We ran HSE06 ΔSCF on r2SCAN geometries on Sn on In's site next to a vacancy of In in bixbyite In2O3 (Ia-3) (charge -2, on the In site with 6 O at 2.18 Å and the In site with 6 O at 2.13 to 2.23 Å, atom: Sn with 6 O at 2.01 to 2.20 Å, part of the defect) (remark: such values missed their lab check, which had only other elements) and found that its core-level Sn 3d binding-energy shift (relative to Sn on In's site at charge +1) is -1.16 eV. When the Sn-H pair ($\mathrm{Sn_{Ge}}$–$\mathrm{H_{i}}$) in zinc-blende SiGe (an ordered alloy, charge -1, atom: Sn with 4 Si at 2.56 to 2.72 Å, part of the defect) is calculated with PBEsol ΔSCF on r2SCAN geometries (remark: such values missed their lab check, which had only other elements; the reference defect: metastable, as the same atoms form a lower defect; one k-point can split like atoms by about 0.3 eV), the core-level Sn 3d binding-energy shift (relative to Sn on Ge's site at charge 0) is -0.64 eV. When Sn on Hf's site next to interstitial O in monoclinic HfO2 (P21/c) (charge +2, atom: Sn with 7 O at 2.04 to 2.44 Å, part of the defect) is calculated with HSE06 ΔSCF on r2SCAN geometries (remark: such values missed their lab check, which had only other elements), the core-level Sn 3d binding-energy shift (relative to Sn on Hf's site at charge 0) is 0.70 eV. When interstitial O in rutile SnO2 (P42/mnm) (charge 0, atom: Sn with 7 O at 2.01 to 2.20 Å, 2.2 Å from the defect) is calculated with HSE06 ΔSCF on r2SCAN geometries (remark: such values missed their lab check, which had only other elements), the core-level Sn 3d binding-energy shift (relative to the perfect crystal) is 0.21 eV.